rev-vdW-DF2 predicts that the band of the symmetric Si-O stretch of OH bonded to Si (2 modes per cell) at the reacting site before the step O-H* + HfCl4 → O-HfCl3* + HCl on alpha-quartz SiO₂(0001) carrying 9.7 geminal silanols per square nanometre (simulation cell of 1.4 nm²) (remark: not checked against measurements; less sure, as it couples to atoms that were held) has an IR band intensity per simulation cell (electric field along the surface normal) of 120 km/mol.
r2SCAN+rVV10 gives the band of the bend of SiH bonded to Ge and two Si (2 modes per cell) at the reacting site after the step GeH4(g) → GeH3* + H* (at two bonded surface atoms (bare Ge and bare Ge)) on otherwise hydrogen-terminated Si(110) surface (simulation cell of 1.3 nm²) (remark: not checked against measurements; the product may have lower forms) an IR band intensity per simulation cell (electric field along the surface normal) of 1.4 km/mol.